formula & symmetry & functional & calculated minimum direct energy gap [eV] \\
\hline
CsW2(NO2)F14 & P-1 & hybrid DFT (HSE06) & 6.00 \\